{"formula": "[Co(C₅H₇O₂)(H₂O)₄]2+ in water", "case": "octahedral, singlet, ligand bound by 2 carbonyl O; ligand, in any protonation state: acetylacetonate", "xc": "ωB97M-V/SMD//B3LYP-D4 with no outer waters", "intrinsic atomic orbital charge on Co [e]": 1.48, "intrinsic atomic orbital charge on the acetylacetonate ligand [e]": -0.30, "mean intrinsic atomic orbital charge per water ligand [e]": 0.21, "intrinsic atomic orbital charge on the most positive H [e]": 0.452}